rhombohedral CuSiAsS (R3m), (11-20) surface, CuSiAsS termination above CuSiAsS by DFT (r2SCAN) → surface relaxation Δz of the outer S atoms (relative to the slab center, outward positive) 0.34 Å, surface relaxation Δz of the outer Si atoms (relative to the slab center, outward positive) -0.56 Å, surface relaxation Δz of the outer Cu atoms (relative to the slab center, outward positive) -0.53 Å, surface relaxation Δz of the outer As atoms (relative to the slab center, outward positive) 0.15 Å
V3SiC (Pnma), (102) surface, ending in Si over V by DFT (r2SCAN) → surface relaxation Δz of the outer Si atoms (relative to the slab center, outward positive) -0.07 Å
Y4PdAg2Ga (R-3m), (0001) surface, ending in half a plane of Pd over Y by DFT (r2SCAN) → surface relaxation Δz of the outer Pd atoms (relative to the slab center, outward positive) -0.55 Å
orthorhombic La5Ni6In11 (Cmmm), (110) surface, half a layer of In termination above La and Ni by DFT (r2SCAN) → surface relaxation Δz of the outer In atoms (relative to the slab center, outward positive) -0.01 Å
monoclinic Bi5Fe2O12 (C2/m), (11-1) surface, Bi termination above 3 O by DFT (r2SCAN) → surface relaxation Δz of the outer Bi atoms (relative to the slab center, outward positive) 0.04 Å
orthorhombic VIr, (010) surface, half a layer of V termination above Ir by DFT (r2SCAN) → surface relaxation Δz of the outer V atoms (relative to the slab center, outward positive) -0.19 Å
orthorhombic ScRhSi2 (Pnma), (100) surface, Si (out of ScSi) termination above Sc (out of ScSi), Rh, Si, Si, Rh and ScSi by DFT (r2SCAN) → surface relaxation Δz of the outer Si atoms (relative to the slab center, outward positive) -0.22 Å
rhombohedral Ba2SrWO6 (R-3), (0001) surface, half a layer of Sr termination above Ba by DFT (r2SCAN) → surface relaxation Δz of the outer Sr atoms (relative to the slab center, outward positive) -0.16 Å